First-principles data

HISS predicts that the H_{i}-Ca_{Ga} complex in monoclinic gallium sesquioxide (on Ga bonded to 6 O at 2.00 Å on average, magnetization 1 μB per cell at charge +1 and 0 μB per cell at charge 0) (remark: the host also self-traps holes; such values missed their lab check) has an E_opt (vertical), hole photoionization to the valence band from charge +1 of 2.62 eV.
PBEsol ΔSCF on r2SCAN geometries predicts that the Cd_{Ga}-Al_{Ga} complex in wurtzite gallium mononitride (charge -1, atom: Al with 4 N at 1.84 to 1.91 Å, part of the defect) (remark: such values missed their lab check, which had only other elements) has an Al 2p binding energy minus that of aluminum substituting for gallium in charge state 0 of -0.55 eV.
ωB97M-V//r2SCAN+rVV10 gives the ligand transfer F* + ZrCl4 → Cl* + ZrFCl3, which hands Cl to a top Zn atom (originally bonded to 4 F and 1 O) on fluorinated wurtzite ZnO(10-10), with 11.9 F per nm² (1.34 nm² cell) (remark: not checked against measurements; the surface is metastable, as it has a lower form) a lowest bound-state energy found, referenced to the separated reactants of -2.99 eV and a ΔE_reaction, most strongly bound state found to noninteracting products of 2.19 eV.
rev-vdW-DF2 gives an ordered monolayer of the alkyne C20H38 (Si-H* + R-C≡CH → Si-CH=CHR*, R = octadecyl) on Si(110), with one H on each top Si atom (3.19 molecules per nm², 2 per cell) (remark: not checked against measurements) a reaction energy per molecule relative to the uncoated surface and gas-phase molecules (negative = favorable) of -3.51 eV and a monolayer formation energy per unit area from the uncoated surface and the gas (negative if favourable) of -11.2 eV/nm².
hybrid DFT (HSE06) predicts that Pd on Sc's site in cubic Sc2O3 [Ia-3] (on the 8a site with 6 O neighbours at a mean 2.12 Å) (remark: this charge state isn't settled) has a closest palladium–oxygen distance, charge state +3 of 2.01 Å and an off-center displacement of Pd (charge state +3) of 0.02 Å.
r2SCAN with a full core hole gives an O atom (neighbours Ga at 1.84 Å (which has 4 O), Zn at 1.87 Å (3 O), Zn at 1.91 Å (4 O); 3.33 Å from the defect) at an O vacancy (charge 0; the missing O was bonded to 2 In and 1 Zn; nearest metals In at 1.9 Å, Zn at 2.3 Å, Zn at 2.6 Å, In at 2.7 Å and Zn at 3.2 Å) in a-In–Ga–Zn–O with cation ratio In:Ga:Zn = 2:1:2 (remark: such values missed their lab check; a learned potential made the glass; it may ionize in a larger cell) a defect-induced shift of the same atom's O K-edge onset of -0.01 eV and an O K-edge absorption centroid shift relative to the same atom without the defect of 0.36 eV.
r2SCAN+rVV10 predicts that a 2-atom In cluster on TiN(111) terminated by a complete F layer at the positions of the next N layer (lowest total energy among the structures sampled, no cluster-surface reaction) (remark: this method missed its lab check; an idealized termination) has a per-atom dissociation energy of the supported cluster into isolated adatoms of 0.16 eV, a single-atom removal energy, referenced to an isolated adatom on the surface of 0.32 eV and a mean adsorption energy per atom relative to free atoms (positive = exothermic) of 1.07 eV.
LAK on r2SCAN geometries gives GaP (F-43m) with Sn on 1.56% of the Ga sites (3.9×10²⁰ cm⁻³) (periodic array of neutral dopants, at the undoped r2SCAN lattice, no spin-orbit coupling) (remark: the same calculation in HSE06 missed its lab check) a Drude effective mass of the dopant-free host with as many conduction electrons, modelled with rigid bands of 0.400 m₀ and a rigid-band unscreened plasma energy of the pristine host at equal electron density of 1.15 eV.
LAK on r2SCAN geometries predicts that an In atom (bonded to 5 O; 2.83 Å from the defect) at interstitial H (charge +1; as a hydroxyl; nearest metals Zn at 2.3 Å, In at 2.5 Å, In at 2.5 Å, In at 2.7 Å and In at 2.8 Å) in In-Zn-O in the amorphous phase (In:Zn at. ratio 1:3) (remark: such values missed their lab check, which had only other elements; a learned potential made the glass) has a ¹¹⁵In NMR quadrupolar coupling parameter C_Q of 68 MHz.
DFT (PBEsol) predicts that an atom of cobalt in place of titanium at the coherent boundary between the (001) face of C54 TiSi2 and the O-terminated (0001) face of α-quartz SiO2 (1 solute per 0.59 nm², 1:1 surface-cell coincidence, twist 0.1°, SiO2 strain -2.9% and -3.4%, axes set so that a < b < c) (remark: not checked against measurements; an idealized interface, with no sites tried inside the SiO2) has an energy of the solute at its most stable segregation site minus that on a substitutional site in bulk TiSi2 of -0.84 eV.
DFT (r2SCAN) gives the 42 Zn atoms in a-In–Ga–Zn–O with cation ratio In:Ga:Zn = 1:3:6 (pristine, quenched model 5) (remark: such values missed their lab check; a learned potential made the glass) an average magnitude of the ⁶⁷Zn quadrupole coupling constant C_Q over all Zn atoms of 20.5 MHz, an average magnitude of C_Q(⁶⁷Zn) for the 32 Zn atoms bonded to 4 O of 20.2 MHz and an average magnitude of C_Q(⁶⁷Zn) for the 9 Zn atoms bonded to 5 O of 16.9 MHz.
ωB97X-D3(BJ) predicts that the gas-phase ligand exchange SnCl2 + Si(CH3)3(N(CH3)2) → Sn(N(CH3)2)Cl + SiCl(CH3)3 has a bond length r(Sn–Cl) (reactant 1, reacting bond) of 2.35 Å, a first-reactant Mayer bond order for the Sn–Cl bond that undergoes reaction of 1.01, an atomic charge of Sn in the first reactant from Hirshfeld population analysis of 0.49 e, an internuclear distance of the reacting Si–N bond in the second reactant of 1.74 Å, a Mayer bond index for the Si-N bond that reacts in the second reactant of 1.07 and a Hirshfeld charge at the Si center of the second reactant of 0.41 e.
r2SCAN+rVV10 predicts that the reaction O-H* + O-Ta(NMe2)4* → (O)2Ta(NMe2)3* + HNMe2 (later ligand exchange; following O-H* + Ta(NMe2)5 → O-Ta(NMe2)4* + HNMe2; the grafted Ta is bonded to one O of the surface) on α-cristobalite SiO2(101) with 4.9 single silanols per nm² (1.63 nm² cell) (remark: this method missed its lab check on barriers) has an Ea from an intermediate of 0.31 eV, a ΔE‡_rev (adsorbed products → TS) of 1.05 eV and an overall ΔE‡ including the desorption step (greatest rise from any state to any that follows it) of 0.55 eV.
r2SCAN+rVV10 predicts that the ligand transfer F* + AlCl(CH3)2 → CH3* + AlFCl(CH3), which hands CH3 to a top Al atom (originally bonded to 3 O and 3 F; already with 2 CH3 in place of as many F) on α-Al2O3(0001) slab with a fluorinated surface holding 15.3 F per nm² (1.37 nm² surface cell) (remark: other bonds change too) has a zero-point vibrational energy correction to the barrier from the adsorbed state of -0.01 eV and a ZPE correction to ETS (referenced to separated reactants) of 0.00 eV.
DFT-LDA gives rock salt AlN with Fe on 16.7% of the cation sites (stress-free, one quasi-random Al40Fe8N48 cell) (remark: the same calculation in r2SCAN+rVV10 missed its lab check; an electronic state is unsure; a structure has almost no gap, so the k-mesh may be too coarse) a relative energy with respect to the wurtzite phase of 0.2 meV per formula unit.
LAK on r2SCAN geometries predicts that a Ga atom (bonded to 4 O; 2.71 Å from the defect) at an O vacancy with one H 3.7 Å away (charge -1; as H on metal; the missing O was bonded to 1 In, 1 Ga and 2 Zn; the metals nearest to the vacant site are Zn at 1.6 Å, In at 2.0 Å, In at 2.2 Å, Zn at 2.3 Å and Ga at 3.0 Å) in a-In–Ga–Zn–O with cation ratio In:Ga:Zn = 4:2:3 (remark: such values missed their lab check; a learned potential made the glass; it may ionize in a larger cell; metals trap two of the electrons, and in HSE06 such forms are almost never as stable as charge +1) has a quadrupole interaction constant C_Q of the ⁷¹Ga nucleus of 20.3 MHz.
DFT (r2SCAN) predicts that an O atom (bonded to 2 Ga and 1 Zn; 1.70 Å from the defect) at interstitial H (charge +1; as a hydroxyl; nearest metals Ga at 2.6 Å, Ga at 2.6 Å, In at 2.7 Å, Zn at 2.8 Å and Ga at 2.8 Å) in a-In–Ga–Zn–O with cation ratio In:Ga:Zn = 2:3:1 (remark: not checked against measurements; a learned potential made the glass; includes a lasting rearrangement of the glass; without the cell's charged background, about 0.2 eV higher per unit of positive charge; with the core hole its sign may differ) has an initial-state O 1s core-level shift (CLS) from the mean O binding energy in the defect-free film of 0.15 eV and an O 1s binding energy shift without final-state effects, relative to the same atom in the absence of the defect of 0.38 eV.
ωB97M-V/SMD//B3LYP-D4 with no outer waters predicts that [WCl2(OH)4]²⁻(aq) (six-coordinate octahedral, total spin 1) has an ε_HOMO of -7.013 eV, a LUMO eigenvalue (state may have diffuse character) of 0.763 eV, a solvation free energy (continuum model) of -826.4 kJ mol⁻¹ and a dipole moment about the center of mass of 3.49 D.
DFT (r2SCAN) predicts that a Fe_{i} center in titanium monosilicide [Pnma] (remark: not checked against measurements) has a solution energy of Fe relative to bulk Fe of 2.59 eV.
DD-RSH-CAM gives a Co_{Sn} center in dizinc stannate [P4_122] (remark: this charge state isn't settled) a closest cobalt–oxygen distance, charge state -1 of 1.95 Å and an off-center displacement of Co (charge state -1) of 0.01 Å.
PW6B95-D3(BJ)//ωB97X-D3(BJ) gives an intermediate of the gas-phase ligand exchange Ta((CH3)3CN)(N(CH3)2)3 + BCl3 → Ta((CH3)3CN)(N(CH3)2)2Cl + BCl2N(CH3)2 (singlet state, old and new bonds both present) (remark: not checked against measurements) a H(298 K) − ΣH(free reactants, 298 K) of -177.4 kJ mol⁻¹.
DFT (r2SCAN) predicts that an O atom (bonded to 3 In and 1 Ga; 3.00 Å from the defect) at an O vacancy (charge +2; the missing O was bonded to 2 In and 1 Ga; nearest metals Ga at 2.0 Å, In at 2.5 Å, In at 3.0 Å, In at 3.2 Å and Ga at 3.4 Å) in In-Ga-O in the amorphous phase (In:Ga at. ratio 3:1) (remark: such values missed their lab check; a learned potential made the glass; includes a lasting rearrangement of the glass) has a ¹⁷O quadrupole coupling C_Q (eQV_zz/h) of 2.45 MHz and a quadrupole asymmetry parameter η of 0.28.
rev-vdW-DF2 predicts that the reaction Al(CH3)3* → Al(CH3)2* + CH3* on Al-terminated RuAl(100) precovered with 1.9 dmbd per nm² (1.61 nm² cell, dmbd: 2,3-dimethylbutadiene) (remark: this method missed its lab check on clean surfaces' barriers) has a forward barrier Ea,fwd, referenced to the adsorbed reactant of 1.15 eV and a transition-state energy referenced to the vapour-phase reactant of 0.04 eV.
ωB97M-V/SMD//B3LYP-D4 with 12 explicit outer waters predicts that [Cu(C3H4N2)2(H2O)3]²⁺(aq) + C3H4N2(aq) ⇌ [Cu(C3H4N2)3(H2O)2]²⁺(aq) + H2O (ligand, in any protonation state: imidazole) (remark: this method missed its lab check; the method's mean absolute error on like measurements is 2.5 log units) has a lg K for complex formation at 25 °C of 4.3 and a ΔG° of reaction at 25 °C of -24.6 kJ mol⁻¹.
rev-vdW-DF2 predicts that an ordered monolayer of the alkyne C6H10 (R-C≡CH → RCC* + ½ H2, R = butyl) on bare Al(111) (3.63 molecules per nm², 1 per cell) (remark: this kind of calculation missed its lab check) has a monolayer thickness d between the uppermost atoms of the uncoated substrate and of the molecules, neglecting H of 5.5 Å.
DFT (r2SCAN) gives AlAs (F-43m) with Cd on 3.12% of the Al sites (6.8×10²⁰ cm⁻³) (periodic array of neutral dopants, at the undoped r2SCAN lattice, no spin-orbit coupling) (remark: not checked against measurements; the mass is rough, as the band is strongly mixed) a doped-to-undoped band velocity ratio at the Fermi surface, corrected for supercell band folding of 0.96.
RPBE gives As_Si at the coincidence-site interface between C54 TiSi2(001) and TiN(111) terminated by N (1 solute per 1.38 nm², 7:19 surface-cell coincidence, twist 4.2°, TiN strain -3.1% and -3.6%, axes set so that a < b < c) (remark: not checked against measurements; an idealized interface, with no sites tried inside the TiN) an energy of the solute at its most stable segregation site minus that on a substitutional site in bulk TiSi2 of -0.24 eV.
DFT (r2SCAN) gives a Zn atom (bonded to 4 O; 3.68 Å from the defect) at an O vacancy (charge 0; the missing O was bonded to 4 In; nearest metals In at 1.7 Å, In at 2.4 Å, In at 2.5 Å, In at 2.8 Å and Zn at 3.7 Å) in In-Zn-O in the amorphous phase (In:Zn at. ratio 2:1) (remark: not checked against measurements; a learned potential made the glass; includes a lasting rearrangement of the glass; with the core hole its sign may differ) an initial-state Zn 1s core-level shift (CLS) from the mean Zn binding energy in the defect-free film of 0.19 eV and a Zn 1s binding energy shift without final-state effects, relative to the same atom in the absence of the defect of 0.29 eV.
r2SCAN + T-matrix and Boltzmann transport gives an O_{Ge} center in zinc-blende Ge0.5Si0.5 (ordered supercell, q = -1, 1 unpaired electron, off-site O (interstitial–vacancy-like), no phonon–carrier scattering, 1×10²⁰ cm⁻³) (remark: this method missed its lab check on dopants that give free carriers; leaves out scattering by the defect's spin or reorientation; the real, disordered material conducts heat much less well) a phononic thermal conductivity kph at 200 K of 44.7 W m⁻¹ K⁻¹, a phononic thermal conductivity kph at 400 K of 27.5 W m⁻¹ K⁻¹ and a phononic thermal conductivity kph at 600 K of 21.5 W m⁻¹ K⁻¹.
rev-vdW-DF2 predicts that the reaction Rh(MeCp)(chd)* → Rh(cyclo[C(CH2)CHCHCHCH])(chd)* + H* on Rh(111) precovered with 1.3 (MeCp) per nm² (1.57 nm² cell, chd: 1,3-cyclohexadiene) (remark: this method missed its lab check on clean surfaces' barriers) has a forward barrier Ea,fwd, referenced to the adsorbed reactant of 0.40 eV and a change in transition-state energy from the clean surface, with both energies relative to the gas of 0.41 eV.
r2SCAN with HSE06 band edges gives a substitutional vanadium impurity at the Al site in ordered Ga0.125Al0.875N [Cm] (ordered alloy, 4b site with 4 N nearest neighbors at an average distance of 1.89 Å, chemical potentials set to those of the pure elements) (remark: not checked against measurements) a formation energy with the Fermi level at midgap of 2.07 eV and a stable charge state q at midgap EF of 0.00 e.
DFT (r2SCAN) gives vacancy-mediated migration of Be in tantalum diboride [P6/mmm] (Ta-site substitutional–vacancy pair, vacancy also on the Ta site) a Q_Bader(Be), lowest-energy state of 1.65 e, a μ(Be) in the lowest-energy state of 0 μB, a relaxation volume Ω_rel of the lowest-energy state of -5.5 Å³ and a d_min(Be-B) in the lowest-energy configuration of 1.87 Å.